DFT results

Compound	Space group	Method	Longitudinal sound speed in the polycrystalline material [km/s]	v$_t$ (polycrystal) [km/s]	θ$_D$ from the mean sound velocity [K]
MnHfH6	R-3m	PBEsol	4.549	1.800	328.1